Calculated properties

[Pb(C6H4N3)(H2O)5]⁺(aq), roughly pentagonal pyramidal, singlet, ligand bound by 1 ring N; ligand, in any protonation state: benzotriazole by ωB97M-V/SMD//B3LYP-D4 with no outer waters => ligand ring N–Pb Wiberg bond order 0.39, lowest Pb–OH2 Wiberg bond index 0.13, max Wiberg BO for Pb–aqua bonds 0.22
aqueous [Pb(C3H4N2)(OH)(H2O)2]⁺, distorted seesaw, singlet, ligand bound by 1 ring N, protonated at ring N; ligand, in any protonation state: pyrazole by ωB97M-V/SMD//B3LYP-D4 with no outer waters => ligand ring N–Pb Wiberg bond order 0.36, Wiberg index for the lead–hydroxide bond 0.55, WBI for the Pb–O_water bond 0.19